Simulation summary

[DFT-HSE06] tetragonal Cs3TaSe4 [I-42m, #121]: electron effective mass = 0.85 m_e
[SevenNet-0 (machine-learned potential)] hexagonal ZrNi2Ge [P6_3/mmc, #194]: shear modulus (Hill average) = 42.60 GPa, Young's modulus (Hill average) = 116.8 GPa, elastic constant C11 = 201.9 GPa, elastic constant C12 = 130.2 GPa, elastic constant C13 = 112.3 GPa, elastic constant C33 = 252.0 GPa
[MEAM (force field)] Mn2Ni3 [R-3m], -3.6% biaxial strain in the (10-10) plane: volume = 11.1 Å³/atom
[DFT-PBEsol] trigonal SrTlO6Cl [P312, #149] (remark: doubtful: two programs disagree under PBEsol): theoretical smallest direct gap = 0.905 eV